First-principles data

At the HSE06@PBE level, ordered Hf$_{0.25}$Zr$_{0.75}$O$_2$ (I-42m) shows a theoretical max. energy gap near E$_F$ of 6.179 eV and a theoretical E$_{gap}$ (HOMO-LUMO) of 6.179 eV.